DFT results

| formula | system | theory | remark | result |
|---|---|---|---|---|
| reaction in which H2O2 keeps its own O–O bond while splitting the Ti–O bond of Ti(OSiH3)2(OH)–OSiH3 (a cluster model of titanium silicate) in water | 3 additional explicit water molecules, 1 M etchant, pathway in which the metal first binds the incoming group | ωB97M-V/SMD//B3LYP-D4 | this method missed its lab check; in ωB97M-V/SMD it lies below a neighboring minimum, so is no barrier from that side; includes the metal's uptake of water; the metal may hold too few waters; forms with a further bridge, which can be much lower, were left out | Gibbs free energy of the fourth transition state (H transfer) relative to the separated reactants at 25 °C 10.0 kJ mol⁻¹ |
| the aqueous cleavage of the Ti-N bond of Ti(NH2)3-NHTi(NH2)3 (a cluster model of a nitrogen-rich nitride of Ti) by H2O2 (keeping its O-O bond) | 3 further explicit waters, etchant at 1 mol/L, a path on which the metal first binds the new group | r2SCAN-D4/SMD//B3LYP-D4 | this method missed its lab check; includes the metal's uptake of water; the metal may hold too few waters; forms with a further bridge, which can be much lower, were left out | relative Gibbs energy of TS4 (Ti-N bond breaking, 25 °C, separated reactants set to zero) -455.6 kJ mol⁻¹ |
| the aqueous cleavage of the Si-N bond of Si(NH2)(OH)2-N(SiH3)2 (a cluster model of silicon nitride) by H2F3⁻ | 3 further explicit waters, etchant at 1 mol/L, associative path | r2SCAN-D4/SMD//B3LYP-D4 | this method missed its lab check; in ωB97M-V/SMD it lies below a neighboring minimum, so is no barrier from that side | relative Gibbs energy of TS4 (Si-N bond breaking, 25 °C, separated reactants set to zero) -43.4 kJ mol⁻¹ |